r2SCAN run on polar orthorhombic HfO2 (space group Pca2₁), biaxial strain -1% in the (111) film plane, domain-wall-free switching along the path that swaps polar and spacer layers (remark: not checked against measurements) finished: half of the polarisation reversal 2P_s along the c-axis = 54.2 μC/cm2
r2SCAN run on Y-doped wurtzite Al0.67Sc0.33N with Y on 8.33% of cation sites, (0001) film, -1% biaxial strain, Al28Sc16Y4N48 SQS cell, homogeneous polarization switching via the h-BN-like structure finished: half of the polarisation reversal 2P_s along the c-axis = 109.1 μC/cm2